DFT results

Crystal & Symmetry & Case & Functional & Remark & Result \\
\hline
amorphous InGaZnO4 of low density (4.75 g/cm³) & - & O atom (bonded to 2 In and 1 Zn; 2.17 Å from the defect) at an O vacancy (charge +2; the missing O was bonded to 3 In and 1 Ga; nearest metals In at 2.0 Å, Ga at 2.2 Å, In at 2.4 Å, In at 2.8 Å and Zn at 3.5 Å) & r2SCAN & such values missed their lab check; a learned potential made the glass & electric quadrupole coupling constant C_Q of the O-17 nucleus 4.70 MHz; quadrupolar asymmetry parameter ηQ 0.37 \\
α-quartz silicon dioxide & - & complex formed by a N-on-O substitution and a Mg-on-Si substitution, charge -1, spin 1, about C1 symmetry, nucleus: O with 2 Si at 1.60 to 1.62 Å, 2.69 Å from the atom with the most spin & DD-PBE0 on HSE06 geometries & - & a_iso(¹⁷O) -1.78 MHz; ¹⁷O axial hyperfine parameter b with A∥ = a + 2b -2.49 MHz; CQ(¹⁷O) -5.31 MHz; Voronoi atomic spin population ρ 0.028 electrons \\
amorphous RuO2 film on Ru(0001) bearing 3.8 OH/nm² (model of the native oxide on Ru) & - & reaction O-H* + MoF6 → O-MoF5* + HF, in-plane cell area 1.57 nm², pressure of the gas 10 Pa & transition-state theory on rev-vdW-DF2//r²SCAN+rVV10 & this method missed its lab check on sticking probabilities; a higher saddle may lie on the way; a structure isn't fully relaxed; its electronic state is in doubt; one patch of a glass that a learned potential made; the reference surface relaxed to a lower form & activation energy of the reaction from the adsorbed state, from the local Arrhenius slope at 250 °C 0.30 eV; log10(k/s⁻¹) from the adsorbed state at 250 °C 10.0; log10(k_−1/s⁻¹) for the reverse step at 250 °C 8.3; log10 of the reactive sticking coefficient at 250 °C 0.0 \\
β-silicon nitride & - & complex formed by a vacant N site and Si on the N site, charge +1, spin 1/2, on the N site with 3 Si at a mean 1.73 Å and the N site with 3 Si at a mean 1.74 Å, about C1 symmetry, nucleus: Si with 4 N at 1.72 to 1.73 Å, 2.9 Å from the atom with the most spin & PBEsol on HSE06 geometries & the isotropic part lacks core polarization & ²⁹Si Fermi contact term -25.8 MHz; anisotropic part b of the silicon-29 hyperfine interaction (where A∥ = a + 2b) -2.10 MHz \\
a-Al2O3 with a surface OH coverage of 7.2 per nm² & - & reaction C4H12NOSi* + H2 → C4H13NOSi + H* at a full inhibitor layer of bis(dimethylamino)dimethylsilane (bound by SiMe2(NMe2)2 + H* → SiC4H12N* + C2H7N; 1.8 per nm²), in-plane cell area 1.11 nm², pressure of the gas 10 Pa & transition-state theory on HSE06-D3(BJ)//r²SCAN+rVV10 & r2SCAN+rVV10 missed its lab check on layers' densities and losses; an unconfirmed saddle; one patch of a glass that a learned potential made; the slab has a lower form; with estimated vibrations & log10 of the net turnover frequency in s⁻¹ at 150 °C, neglecting competing reactions -19.4; log10 of the net turnover frequency in s⁻¹ at 250 °C, neglecting competing reactions -14.8; log10 of the net turnover frequency in s⁻¹ at 350 °C, neglecting competing reactions -11.8; log10 of the net turnover frequency in s⁻¹ at 450 °C, neglecting competing reactions -9.7 \\
the reaction SiHCl2* → SiCl2* + H* on Si-terminated NiSi2(111) & - & - & harmonic transition-state theory on r²SCAN+rVV10//rev-vdW-DF2 & the same calculation in rev-vdW-DF2 missed its lab check on barriers & log10(kf/s⁻¹) at 200 °C 2.9; log10(kf/s⁻¹) at 300 °C 4.6; log10(kf/s⁻¹) at 400 °C 5.8; base-10 logarithm of the per-site reverse rate constant in s⁻¹ at 300 °C and unit coverages 6.3 \\
Rh & Fm-3m & free-standing 1.1 nm thick (111) film, 5 atomic layers, with 8 F atoms/nm² adsorbed in an ordered layer on the top face & RPBE on rescaled r²SCAN geometries & - & N(EF) per atom of the conductor 1.54 states/(eV atom) \\
MgF2(110) & - & reaction MgCl2* → Mg vacancy + MgCl2(g) at a top Mg atom (originally bonded to 5 F), 1.58 nm² supercell & HSE06-D3(BJ)//r²SCAN+rVV10 & not checked against measurements; a state may be metastable & desorption energy of the volatile etch product 4.56 eV \\
pseudomorphic Al/WC(0001) with a clean, W-terminated substrate & - & film thickness 1 ML & r²SCAN+rVV10 & - & work function, φ 4.33 eV; shortest distance between the first layer and substrate W atoms 2.80 Å; Bader partial charge per atom in the first layer 0.36 e; layer-resolved Hirshfeld spin moment per atom of the top layer, absolute value 0.22 Bohr magnetons \\
one V atom on free-standing pristine monolayer 1T-ZrS2 & - & where it lands & r²SCAN+rVV10 & this method missed its lab check & magnitude of z relative to the sheet midplane 2.30 Å \\
clean Si(001)-2×1 & - & band of the bend of SiH bonded to C and two Si (the 3rd highest in wavenumber of 3 such; one mode per cell) at the reacting site after the step Si2H6(g) → Si2H5* + H* (at the two atoms of one dimer (bare Si and bare C)), 2.4 nm² cell & rev-vdW-DF2 & not checked against measurements; the product may have lower forms & IR intensity per cell with the field normal to the surface 0.0 km/mol \\
Σ19 (532)[-111] symmetric tilt grain boundary in diamond-cubic Ge & - & - & r2SCAN & not checked against measurements; a lower structure may exist; the cut leaves faces that lie above the crystal's plain ones; may depend on the cell's size & work of separation (W_sep) 1.77 J/m^2 \\
clean (0001) surface of ruthenium & - & pentakis(dimethylamido)tantalum adsorbed on a full inhibitor layer of bis(dimethylamino)dimethylsilane (bound by SiMe2(NMe2)2 → SiC6H17N2* + ½ H2; 1.9 per nm²), in-plane cell area 1.57 nm², pressure of the gas 10 Pa & transition-state theory on r²SCAN+rVV10 & not checked against measurements; with estimated vibrations & log10 of the fractional coverage of physisorbed or chemisorbed intact molecules in equilibrium with the gas at 250 °C, not counting reactions -9.7 \\
pristine molybdenum (110) substrate & - & Cl atom (in BCl; bonded to B) of reacted BCl3 (split into BCl (on Mo) and 2 × Cl (on Mo)), adsorption density 0.89 nm⁻² & r²SCAN ΔSCF on r²SCAN+rVV10 geometries & not checked against measurements; other products may be lower & Cl 2p3/2 core-level shift (CLS) from Cl bound to B in gas-phase BCl3 after conversion to the vacuum scale by adding the adsorbate-free surface's work function -3.61 eV; Cl 2p3/2 BE shift, initial-state part (adsorbate-free surface WF added, reference: Cl bonded to B in gas-phase BCl3) -0.77 eV; electronic relaxation part of the work-function-corrected chlorine 2p3/2 XPS shift vs. Cl attached to B in BCl3 vapour (Φ of the adsorbate-free surface added) -2.84 eV \\
gaseous OsO & - & name: osmium monoxide & ωB97M-V//ωB97X-D3(BJ) & a ground state's spin is unsure; spin-contaminated; lacks the spin-orbit correction & IE_v 9.01 eV \\
monoclinic HfO2 & P21/c & interstitial C, net spin 0 μB at charge +4 and 1 μB at charge +3, in a metastable form at charge +3 & HSE06 & one charge is never the lowest (negative U); from an extrapolated curve; such barriers missed their lab check, and real ones can be far lower & electron capture barrier Eb (classical, CCD, initial charge state q = +4) 0.01 eV; non-radiative electron-capture barrier by Marcus theory, starting from charge state +4 0.00 eV \\